Simulation summary

We ran DFT-r2SCAN on rhombohedral zinc phosphorus triselenide (R-3, rhombohedral) and found that its r2SCAN band gap without spin-orbit coupling is 1.70 eV.
When orthorhombic I3InTl2 (Immm, orthorhombic) is calculated with DFT-r2SCAN, the r2SCAN band gap without spin-orbit coupling is 1.83 eV.
When trigonal Cr2GaO8Tl (P-3m1, trigonal) is calculated with DFT-r2SCAN, the r2SCAN band gap without spin-orbit coupling is 2.82 eV.
We ran DFT-r2SCAN on orthorhombic CdMgSe2 (Pmc2_1, orthorhombic) and found that its r2SCAN band gap without spin-orbit coupling is 2.17 eV.
We ran DFT-r2SCAN on GaSiTe3 (P-31m) and found that its r2SCAN band gap without spin-orbit coupling is 0.33 eV.
We ran DFT-r2SCAN on trigonal O8P2RbTa (P-3, trigonal) and found that its r2SCAN band gap without spin-orbit coupling is 4.22 eV.
We ran DFT-r2SCAN on C13H17NO3SSe2 (P-1) and found that its r2SCAN band gap without spin-orbit coupling is 1.84 eV.
In experiments on BiCuS2 (Pnma), the band gap is 1.65 eV. When BiCuS2 (Pnma) is calculated with DFT-r2SCAN, the r2SCAN band gap without spin-orbit coupling is 0.74 eV.
We ran DFT-r2SCAN on trigonal AlO8ReW (P3m1, trigonal) and found that its r2SCAN band gap without spin-orbit coupling is 3.50 eV.
When tetragonal AgF11Sb2 (I4/mcm, tetragonal) is calculated with DFT-r2SCAN, the r2SCAN band gap without spin-orbit coupling is 2.25 eV.
When hexagonal CsLaTe2 (P6_3/mmc, hexagonal) is calculated with DFT-r2SCAN, the r2SCAN band gap without spin-orbit coupling is 2.00 eV.
When MgCd5Cl12 (C2/m) is calculated with DFT-r2SCAN, the r2SCAN band gap without spin-orbit coupling is 4.39 eV.